First-principles data

HSE predicts that As substituting for Si at the Σ19 (331)[1-10] symmetric tilt grain boundary in diamond-cubic Si (charge 0, one solute atom per 0.97 nm²) (remark: not checked against measurements; a carrier is delocalized, so it depends on the cell's size) has a segregation energy from a substitutional site in bulk Si (negative if bound) (most stable site) of -0.24 eV.